Within PET-MAD-S 1.6 (machine-learned potential), YAl2 (Fd-3m) is found to have a lowest q = 0 optical phonon frequency ν_opt (minus sign if imaginary) of 144.8 1/cm.
anatase-type ZrO2 (I41/amd, #141) was studied in LDA, where its lowest q = 0 optical phonon frequency ν_opt (minus sign if imaginary) equals 121.2 1/cm, its average high-frequency dielectric constant equals 4.468, its zero-frequency electronic refractive index (directional average) equals 2.114 and its Δn (ne − no) equals -0.048. When ZrO2 (baddeleyite, P21/c) is measured, the size of the birefringence is 0.07 (single crystal, at 589 nm). When ZrO2 (phase not stated) is measured, the electronic permittivity is 4.8 (from refractive index squared) and the refractive index is 2.2 (at 633 nm).
gamma-CuBr (F-43m) (+2% biaxial strain in the (111) plane) was studied in PET-MAD-S 1.6 (machine-learned potential), where its lowest q = 0 optical phonon frequency ν_opt (minus sign if imaginary) equals 125.4 1/cm.
the zinc tin oxide ZnSnO3 (C2/m, #12) was studied in r²SCAN, where its lowest q = 0 optical phonon frequency ν_opt (minus sign if imaginary) equals 77.30 1/cm.
Within r²SCAN, the yttrium scandium aluminum nitride YScAlN3 (P3m1, #156) is found to have a lowest q = 0 optical phonon frequency ν_opt (minus sign if imaginary) of 145.9 1/cm, an average high-frequency dielectric constant of 8.062 and a zero-frequency electronic refractive index (directional average) of 2.839.
the indium germanide In3Ge2 (C2/m, #12) was studied in PBE, where its lowest q = 0 optical phonon frequency ν_opt (minus sign if imaginary) equals 28.85 1/cm.
Within PBEsol, the Ta-Cu-Co-Al compound TaCuCoAl (P4mm, #99) is found to have a lowest q = 0 optical phonon frequency ν_opt (minus sign if imaginary) of 136.4 1/cm.
Within PBE, Cs2AgGaCl6 (P-3m1) (+0.8% uniaxial strain along [0001]) is found to have a lowest q = 0 optical phonon frequency ν_opt (minus sign if imaginary) of 32.67 1/cm.
Within PET-OMat-S+D3(BJ) (machine-learned potential), the potassium silver indium fluoride K2AgInF6 (Fm-3m, #225) is found to have a lowest q = 0 optical phonon frequency ν_opt (minus sign if imaginary) of -101.0 1/cm.
rock-salt HfC (Fm-3m, #225) (under uniaxial strain of -3% in the [001] direction, other dimensions fixed) was studied in PBE, where its lowest q = 0 optical phonon frequency ν_opt (minus sign if imaginary) equals 424.9 1/cm.
coesite (SiO2) (C2/c, #15) was studied in non-SCC DFTB (tight binding), where its lowest q = 0 optical phonon frequency ν_opt (minus sign if imaginary) equals 76.04 1/cm.
Within SevenNet-0 (machine-learned potential), Y2CoSn8 (P4/mmm) is found to have a lowest q = 0 optical phonon frequency ν_opt (minus sign if imaginary) of 19.94 1/cm.
MgZnO2 (P3m1) (-3% uniaxial strain along [0001], other dimensions held) was studied in SevenNet-l3i5 (machine-learned potential), where its lowest q = 0 optical phonon frequency ν_opt (minus sign if imaginary) equals 132.2 1/cm.
the sodium nickel arsenide Na2NiAs2 (Cmcm, #63) was studied in MACE-MPA-0 (machine-learned potential), where its lowest q = 0 optical phonon frequency ν_opt (minus sign if imaginary) equals 53.86 1/cm.
the calcium ruthenium niobium oxide Ca2RuNbO6 (I4/m, #87) was studied in SevenNet-l3i5 (machine-learned potential), where its lowest q = 0 optical phonon frequency ν_opt (minus sign if imaginary) equals -134.0 1/cm.
Al4Te2SeS (P3m1, #156) was studied in SevenNet-0+D3(BJ) (machine-learned potential), where its lowest q = 0 optical phonon frequency ν_opt (minus sign if imaginary) equals 23.23 1/cm.
the Au-Cu-Sn compound Au5Cu3Sn8 (C2/m, #12) was studied in PBE, where its lowest q = 0 optical phonon frequency ν_opt (minus sign if imaginary) equals 28.62 1/cm.
Within MACE-MPA-0 (machine-learned potential), Mo3Ge2Si4 (Fmm2) is found to have a lowest q = 0 optical phonon frequency ν_opt (minus sign if imaginary) of 147.0 1/cm.
Pt9Al2Ge (P-3m1) was studied in SevenNet-l3i5 (machine-learned potential), where its lowest q = 0 optical phonon frequency ν_opt (minus sign if imaginary) equals -44.21 1/cm.
MoSeTe (P63mc, #186) was studied in LDA, where its lowest q = 0 optical phonon frequency ν_opt (minus sign if imaginary) equals 30.45 1/cm.
Within GFN1-xTB (tight binding), Ga4P2AsSb (Pmm2, #25) is found to have a lowest q = 0 optical phonon frequency ν_opt (minus sign if imaginary) of 44.59 1/cm.
Within PBEsol, the scandium bismuth aluminum oxide ScBiAl2O6 (P-3m1, #164) is found to have a lowest q = 0 optical phonon frequency ν_opt (minus sign if imaginary) of 75.79 1/cm.
tetragonal SrTiO3 (I4/mcm) (+1.5% biaxial strain in the (001) plane, other dimensions held) was studied in rigid-ion Morse (force field) (remark: doubtful: this method may have relaxed the cell to another structure than the given one), where its lowest q = 0 optical phonon frequency ν_opt (minus sign if imaginary) equals 156.9 1/cm.
Within PET-OMAD-S (machine-learned potential), the tantalum tungsten carbide TaWC2 (P4/mmm, #123) (biaxially strained by +0.75% in the (001) plane) is found to have a lowest q = 0 optical phonon frequency ν_opt (minus sign if imaginary) of -75.99 1/cm.
InPS4 (I-4, #82) (biaxially strained by -1.5% in the (100) plane) was studied in r²SCAN, where its lowest q = 0 optical phonon frequency ν_opt (minus sign if imaginary) equals 83.94 1/cm, its average high-frequency dielectric constant equals 5.213 and its zero-frequency electronic refractive index (directional average) equals 2.283. In experiments on unstrained InPS4 (I-4), the refractive index is 2.475 (at 546 nm, along c).
Within PBE+D3(BJ), 1T-HfSe2 (+2.4% [11-20]/[0001] shear strain) is found to have a lowest q = 0 optical phonon frequency ν_opt (minus sign if imaginary) of 97.80 1/cm.
In2GaAl3N6 (Cm) was studied in MACE-MPA-0 (machine-learned potential), where its lowest q = 0 optical phonon frequency ν_opt (minus sign if imaginary) equals 91.48 1/cm.
Within PET-OMAD-S (machine-learned potential), GeBiGaTe4 (I-4m2) is found to have a lowest q = 0 optical phonon frequency ν_opt (minus sign if imaginary) of -85.08 1/cm.
Within PBE, Fe3Co2Ni (P4/mmm) is found to have a lowest q = 0 optical phonon frequency ν_opt (minus sign if imaginary) of 130.7 1/cm.
Within PBEsol, K3ClI2 (P-3m1) is found to have a lowest q = 0 optical phonon frequency ν_opt (minus sign if imaginary) of 43.88 1/cm, an average high-frequency dielectric constant of 2.810, a zero-frequency electronic refractive index (directional average) of 1.676 and a Δn (ne − no) of -0.013.
Within SevenNet-0+D3(BJ) (machine-learned potential), the indium gallium aluminum antimonide In2Ga3AlSb6 (P3m1, #156) is found to have a lowest q = 0 optical phonon frequency ν_opt (minus sign if imaginary) of 21.89 1/cm.
the Pt-Ag-Zn compound Pt6AgZn (P4/mmm, #123) was studied in PET-OMAD-S (machine-learned potential), where its lowest q = 0 optical phonon frequency ν_opt (minus sign if imaginary) equals 76.90 1/cm.